DFT results

monoclinic SrS₄O₁₃ [C2/c]; r2SCAN meta-GGA; average self-force constant of Sr 75 N/m; average self-force constant of S 1252 N/m; average self-force constant of O 403 N/m
hexagonal YZnSn [P6₃/mmc]; PBEsol+SOC; Drude plasma frequency 2.6 eV; r.m.s. band velocity at the Fermi level 0.58 ×10⁶ m/s; logarithmic average phonon frequency ω_log 14 meV; Allen–Dynes root-mean-square phonon frequency ω2 17 meV; λ⟨ω²⟩ 35 meV²; phonon energy ħω where cumulative λ(ω) reaches λ/2 16 meV
hexagonal Ti₂InC [P6₃/mmc], positive charge carriers (holes); r²SCAN+SOC (remark: The undoped crystal's own electrons and holes change the coefficient by 10 μV/K or more up to 10²¹ per cm³ at 300 K, up to 10²¹ at 600 K and up to 10²¹ at 900 K, and the second set's often at heavier doping and lower temperature too. Those values hang on the overlap, and on giving electrons and holes the same relaxation time. r2SCAN can close a real gap. HSE06 gives these bands no gap); peak τ-scaled power factor σS²/τ at 300 K 1.4 ×10¹⁰ W/(m K² s); peak τ-scaled power factor σS²/τ at 600 K 5.2 ×10¹⁰ W/(m K² s); peak τ-scaled power factor σS²/τ at 900 K 12 ×10¹⁰ W/(m K² s)
triclinic aluminum vanadate (AlVO₄) [P1̄]; r2SCAN meta-GGA; electronic part of the relative permittivity (εel) 3.61; ε_ion 5.04; RI 1.90; birefringence Δn 0.027; reflectivity below the band gap 0.096; electronic dipole polarizability 7.86 Å³ per formula unit